Computed values

When Pd2Ni3GeSi3(010) [Amm2, No. 38] (10.7 Å thick film) is calculated with hybrid DFT (HSE06), the density of electronic states g(E) within roughly 0.2 eV on either side of the Fermi level is 0.265 states/eV per atom.

We ran hybrid DFT (HSE06) on V2Al3(100) [P4/m, No. 83] (9.0 Å thick film) and found that its density of electronic states g(E) within roughly 0.2 eV on either side of the Fermi level is 0.466 states/eV per atom.

We ran MVS on the (110) surface of Ta3V [Fm-3m] (9.1 Å film) and found that its density of electronic states g(E) within roughly 0.2 eV on either side of the Fermi level is 1.274 states/eV per atom.

When the (11-20) surface of NiCuAl3 [R3m] (6.9 Å film) is calculated with DFT-PBEsol (remark: doubtful), the density of electronic states g(E) within roughly 0.2 eV on either side of the Fermi level is 0.469 states/eV per atom.